Computed values

gaseous TaH2Cp2I by ωB97X-D3(BJ) => dipole moment 6.86 D
a-In–Ga–Zn–O with cation ratio In:Ga:Zn = 1:3:2, Zn atom (bonded to 4 O; 3.11 Å from the defect) at an O vacancy with one H 3.9 Å away (charge -1; as H on metal; the missing O was bonded to 2 Ga and 1 Zn; the metals nearest to the vacant site are Zn at 1.2 Å, Ga at 1.8 Å, Ga at 2.2 Å, Zn at 3.1 Å and Zn at 3.6 Å) by HSE06 on r2SCAN geometries (remark: such values missed their lab check; a learned potential made the glass; metals trap two of the electrons, and in HSE06 such forms are almost never as stable as charge +1; includes a lasting rearrangement of the glass) => quadrupole coupling C_Q of ⁶⁷Zn 28.6 MHz
hexagonal tungsten carbide (P6̄m2, hexagonal), interstitial F atom (Fᵢ), most stable position, F coordination: 3 W + 6 C, F source: F₂(g) by PBEsol on rescaled r2SCAN geometries (remark: not checked against measurements) => solution energy (without zero-point energy) 2.73 eV, solution energy (with zero-point energy from r2SCAN) 2.82 eV
OH-terminated m-ZrO₂(001) (7.5 bridging OH nm⁻²), surface O atom (bonded to H and 2 Zr, and to Al of the adsorbate; 0.1 Å above the adsorbate-free surface's top heavy atom) beside the adsorbed product of the step O-H* + AlMe2Cl → O-AlMeCl* + CH4, θ = 0.93 nm⁻² by r2SCAN+rVV10 (remark: the product may have lower forms) => bond length O-H 0.96 Å, shortest bond length O-Zr 2.20 Å, longest bond length O-Zr 2.34 Å, bond length O-Al (to the adsorbate) 1.96 Å
step Si₂H₆* + F* → SiH₃SiH₂* + HF* on Mo(321) with a preadsorbed F coverage of 10.8 nm⁻², 1.11 nm² of surface per periodic cell by RPBE//rev-vdW-DF2 (remark: not checked against measurements; an adsorbate has partly split; an adsorbed state may be short-lived; it may split as it lands) => reaction energy (each species adsorbed separately) -0.06 eV
Si on Hf's site near the interface of monoclinic HfO2(001) on amorphous SiO2, interface 1 + 3.9 Å into m-HfO₂, 7 oxygen neighbours by HSE06 (remark: one site in one model; includes a wider rearrangement of the stack; involves a charge at which the stack's own anions bond to each other; this method missed its lab check) => transition level above valence band of monoclinic HfO2 (+2/0) 1.59 eV, transition level below conduction band of monoclinic HfO2 (+2/0) 4.10 eV, transition level above valence band of amorphous SiO2 (+2/0) 2.14 eV, transition level below conduction band of amorphous SiO2 (+2/0) 5.33 eV
gaseous AlClBr, name: bromochloroaluminium by binary-encounter-Bethe (BEB) theory on G0W0 levels//ωB97X-D3(BJ) (remark: not checked against measurements) => electron-impact ionization rate coefficient (Maxwellian electrons, kT = 2 eV) 3.9e-16 m³/s, electron-impact ionization rate coefficient (Maxwellian electrons, kT = 3 eV) 3.1e-15 m³/s, electron-impact ionization rate coefficient (Maxwellian electrons, kT = 5 eV) 1.9e-14 m³/s, electron-impact ionization rate coefficient (Maxwellian electrons, kT = 10 eV) 8.9e-14 m³/s
TaCl5 adsorbed on bare θ-TaN(0001), ending in Ta, coverage 1.12 per nm², intact by rev-vdW-DF2 (remark: the same calculation in r2SCAN+rVV10 missed its lab check; partly dissociated, with a bond stretched by over 18%; the surface is metastable, as it has a lower form; at best metastable, as a reacted form is lower in r2SCAN+rVV10) => adsorption energy (negative if bound) -4.78 eV
Ta[N(CH3)2]5 on the clean Cu(100) surface, coverage 0.99 × 10¹⁴ cm⁻², molecular state by vdW-DF2 (remark: the same calculation in r2SCAN+rVV10 missed its lab check) => adsorption energy (negative if bound) -0.90 eV
4H-SiC (P63mc), Al on Si's site next to Sc on Si's site, 4H polytype, charge -1, spin 1/2, on the hexagonal site of Si and the quasi-cubic site of Si, about Cs symmetry, nucleus: Sc with 4 C at 2.09 to 2.17 Å, part of the defect, 2.14 Å from the atom with the most spin by HSE06 (remark: transition-metal guests' couplings missed their lab check) => isotropic ⁴⁵Sc hyperfine coupling a 81.5 MHz, axial ⁴⁵Sc hyperfine coupling b (A∥ = a + 2b) 32.9 MHz
O_i near the a-HfO₂/1L-WS₂ interface, 0.1 Å into the monolayer WS2 from interface 1, bonded to 1 S at charge 0, bonded to 1 H + 1 Hf at charge -2 by HSE06+D3(BJ) (remark: one site in one model; its depth differs with its charge) => net spin moment (charge state -1) 1 μB, length of the O atom's shortest bond, to Hf (charge state -1) 2.116 Å, intrinsic atomic orbital (IAO) charge of the O atom (charge state -1) -0.59 e, largest Hirshfeld spin of one atom, on O (charge state -1) 0.66 μB
bare W(110), one impact of a neutral 50 eV Ar atom, incident at 55° from the normal, on a line that passes 1.28 Å from W at the top and 1.59 Å from W at the top, slab at 0 K by r2SCAN molecular dynamics (remark: one trajectory, not a mean) => kinetic energy of the reflected Ar 44.95 eV, share of its energy that the reflected Ar keeps 89.9 %, exit angle of the reflected Ar (from the normal) 69 degrees, scattering angle of the reflected Ar (from its incident direction) 56 degrees
bare (101̄0) surface of GaN, ordered monolayer of the phosphonic acid C12H24F3O3P (R-PO(OH)2 → RPO3H* + H*, R = 12,12,12-trifluorododecyl, H* on a surface anion), areal density 4.06 nm⁻², 2-molecule supercell by optB88-vdW on rev-vdW-DF2 geometries (remark: this kind of calculation missed its lab check; such changes were mostly too negative; protons moved, so the layer isn't quite the equation's product) => change in work function on coating (the step in the vacuum level, with no band bending) 2.09 eV
hydroxylated monoclinic HfO2(001), with 7.6 bridging OH per nm², surface Hf atom (bonded to 6 O, and to N of the adsorbate; 1.2 Å below the adsorbate-free surface's top heavy atom) beside intact adsorbed NF3, coverage 0.95 per nm² by HSE06 ΔSCF on r2SCAN+rVV10 geometries (remark: its lab check passed, but had no case like this; its calibration, in a metal, may not carry over; at best metastable, as a reacted form is lower; less sure for a transition metal in a compound) => core-level Hf 4f7/2 binding energy (from the vacuum level of the adsorbate-free surface, calibrated to one measured line) 21.42 eV
orthorhombic rhodium silicide (Pnma, orthorhombic), Fe in solid solution, Δμ_i ≤ 0 and vacancy E_f ≥ 0 as the only bounds on the rich limits, no limits from other compounds by RPBE on r2SCAN geometries (remark: not checked against measurements) => equilibrium activation energy of diffusion as an interstitial, from its most stable site (Rh-rich) 2.41 eV, equilibrium activation energy of diffusion as an interstitial, from its most stable site (Si-rich) 3.77 eV
In-doped 4H-SiC (P6₃mc, 0.781% of Si sites substituted, 3.8×10²⁰ cm⁻³), neutral dopant in a periodic supercell, hexagonal site with 4 C neighbors, undoped r2SCAN lattice parameters, 3m site symmetry, without SOC by r²SCAN (remark: not checked against measurements; another form is close in energy, and other methods may prefer it; its carriers are neither clearly free nor bound) => magnetic moment per dopant 0.38 μB, magnetic moment on In 0.02 μB, magnetic moment on In's neighbors 0.10 μB